Simulation summary

According to PET-OMAD-S (machine-learned potential), Ru3Ir (space group Pm-3m) has a volume of 14 Å³/atom.
At the PBE+D4 level, the (100) NaCuSe surface (space group P4/nmm) (8.1 Å film) shows an ionization potential of 3.4 eV.
At the MACE-MPA-0 (machine-learned potential) level, the (100) Pb5Se3Te2 surface (space group C2/m) (12.9 Å film) shows a surface energy of 0.3 J/m2.
At the DFT (PBE) level, the (100) HfGeO4 surface (space group Cmmm) (9.8 Å film) shows an ionization potential of 7.7 eV.
According to PET-MAD-S 1.6 (machine-learned potential), the (100) Pb5S3Se2 surface (space group Imm2) (8.6 Å film) has a surface energy of 0.3 J/m2.
According to DFT (PBE), SnGeO4 (space group P21/c) has a volume of 10 Å³/atom.
According to hybrid DFT (HSE06), the (110) 3C-AlN surface (4.6 Å film) has an electron affinity of 3.2 eV. Measurements on AlN (phase not stated) find an electron affinity of 1.9 eV (clean surface, approximate).
According to DFT (r2SCAN), neutral antisite arsenic on the phosphorus sublattice in Ga5P2As3 (space group Cm) (30-atom cell, from the pure elements) has a formation energy of 0.1 eV.
According to DFT (PBE), a (010) film of Zn2Al3 (about 14 Å thick ({110} on the underlying cubic axes)) (remark: doubtful) has a density of states within about 0.2 eV of the Fermi level of 0.347 states/eV per atom.
At the DFT (r2SCAN) level, the (11-20) MgZnSe2 surface (space group R3m) (6.1 Å film) (remark: doubtful: it includes the strain energy of another functional's geometry) shows a surface energy of 0.5 J/m2.
According to DFT (PBE), a freestanding sheet of FeS (space group P4/nmm) (1 layer) (remark: doubtful: it includes the strain energy of another functional's geometry) has a formation energy of -0.5 eV/atom.
According to PET-OMat-S (machine-learned potential), the (10-10) surface of CoAl (space group R-3m) (3.9 Å film) has a surface energy of 1.7 J/m2.
According to DFT (PBEsol), the (110) surface of Cu4OS (space group P-43m) (6.4 Å film) has a surface energy of 0.7 J/m2.
At the SevenNet-l3i5+D3(BJ) (machine-learned potential) level, Y2In2Al3GaO12 (space group R3) shows a volume of 11 Å³/atom.
According to MACE-MPA-0 (machine-learned potential), a neutral S vacancy (site 1 of 4) in Mo4S4SeTe3 (space group P3m1) (36-atom cell, from the pure elements) (remark: doubtful: it includes the strain energy of another functional's geometry) has a formation energy of 2.6 eV.
At the DFT (r2SCAN) level, the (100) Sc2S2Se surface (space group I-4m2) (7.6 Å film) shows an electron affinity of 5.3 eV.
According to BLYP, a barium dopant on a strontium site in cubic SrTiO3 (space group Pm-3m) (1 in 8) (remark: doubtful: it includes the strain energy of another functional's geometry) has a substitution energy of 0.6 eV.
At the MACE-MPA-0 (machine-learned potential) level, BaPb2Zn3O6 (space group C2) shows a shear modulus (Hill average) of 22.74 GPa, a Young's modulus (Hill average) of 62.26 GPa, a highest zone-centre vibration of the computed cell of 529.6 cm⁻¹, a Poisson's ratio (Hill average) of 0.369, a longitudinal speed of sound in a polycrystal of 3.957 km/s and a transverse speed of sound in a polycrystal of 1.805 km/s.
According to DFT (PBE), neutral antisite arsenic on the gallium sublattice (next to 3 As and 1 Sb) in Ga3AsSb2 (space group P3m1) (24-atom cell) has a density of states within about 0.4 eV of the Fermi level of 0.101 states/eV per atom.
According to rigid-ion Morse (force field), the (010) MgZnO2 surface (space group C2/m) (4.6 Å film) has a surface energy of 2.0 J/m2.
At the revPBE+D3(BJ) level, the (11-20) In2Al3P3As2 surface (space group R3m) (4.0 Å film) (remark: doubtful: it includes the strain energy of another functional's geometry) shows a surface energy of 0.9 J/m2.
At the DFT (r2SCAN) level, a thin (11-20)-oriented layer of MoC (about 7 Å thick) shows a density of states within about 0.2 eV of the Fermi level of 0.413 states/eV per atom.
At the DFT (r2SCAN) level, the (110) ScTaGe4 surface (space group F222) (6.6 Å film) shows a density of states within about 0.2 eV of the Fermi level of 0.407 states/eV per atom.
At the SevenNet-l3i5 (machine-learned potential) level, Ba2SrHfTi2O9 (space group P3m1) (remark: doubtful: the cell and its end members may not have kept one structure) shows an energy of mixing from Ba3HfTi2O9 and Sr3HfTi2O9 in the P-3m1 structure of 2.684 meV/atom.